Hf2ZrIr (space group Cmcm) | r²SCAN | mean atoms-in-molecules (AIM) charge on Hf 0.85 e | mean atoms-in-molecules (AIM) charge on Zr 0.98 e | mean atoms-in-molecules (AIM) charge on Ir -2.68 e
Fe2IrZn (space group P4/mmm) | r²SCAN | mean atoms-in-molecules (AIM) charge on Fe 0.44 e | mean atoms-in-molecules (AIM) charge on Ir -1.12 e | mean atoms-in-molecules (AIM) charge on Zn 0.24 e
Cs5KH6 (space group C2/m) | r2SCAN+rVV10 | mean atoms-in-molecules (AIM) charge on Cs 0.76 e | mean atoms-in-molecules (AIM) charge on K 0.80 e | mean atoms-in-molecules (AIM) charge on H -0.76 e
YCo2RhB2 (space group Cmmm) | r²SCAN | mean atoms-in-molecules (AIM) charge on Y 1.67 e | mean atoms-in-molecules (AIM) charge on Co -0.14 e | mean atoms-in-molecules (AIM) charge on Rh -0.63 e | mean atoms-in-molecules (AIM) charge on B -0.38 e